Calculated properties

## HfO2 (space group Pca21), Ti on Hf's site next to a vacancy of O, charge -2, spin 1, on the O site with 4 Hf at a mean 2.18 Å, about C1 symmetry
DD-PBE0 on HSE06 geometries results
remark: the electron may be partly the host's own
total spin-up minus spin-down population of the Hf atoms: 0.13 electrons
total spin-up minus spin-down population of the O atoms: 0.25 electrons
total spin-up minus spin-down population of the Ti atoms: 1.62 electrons